Simulation summary

[rev-vdW-DF2//r²SCAN+rVV10] clean tungsten (110) surface, reaction [C2H6N]* + WF6 → F* + [C2H6N]WF5 at a full inhibitor layer of bis(dimethylamino)dimethylsilane (bound by SiMe2(NMe2)2 → SiC4H12N* + C2H6N*; 1.3 per nm²), A = 1.48 nm² per cell (remark: not checked against measurements; a lower path may exist; an unconfirmed saddle; other bonds change too): E_TS relative to the separated reactants = -0.28 eV, activation barrier from the adsorbed state = 0.25 eV
[r²SCAN+rVV10] clean copper (100) surface, reaction MoCl5 → MoCl4* + Cl*, A = 1.01 nm² per cell (remark: not checked against measurements): reaction energy to the adsorbed products, relative to the separated reactants = -4.84 eV
[transition-state theory on rev-vdW-DF2//r²SCAN+rVV10] amorphous HfO2 with 6.7 OH per nm², carrying the product of O-H* + MoOF4 → O-MoOF3* + HF, H2 adsorbed, 1.19 nm² cell (remark: not checked against measurements; one patch of a glass that a learned potential made; the precursor's own reaction is doubtful): decadic logarithm of the molecular desorption rate constant in s⁻¹ at 450 °C = 13.1
[HSE06-D3(BJ)//r²SCAN+rVV10] a-Al2O3 with a surface OH coverage of 7.2 per nm², reaction O-H* + ZnEt2 → O-ZnEt* + C2H6 (ZnEt2 = diethylzinc) at a full inhibitor layer of aniline (bound by aniline + OH* → C6H6N* + H2O; 4.5 per nm²), less one molecule per cell,, A = 1.11 nm² per cell (remark: not checked against measurements; crowded by its periodic images; one patch of a glass that a learned potential made; the slab has a lower form): activation barrier from the adsorbed state = 0.90 eV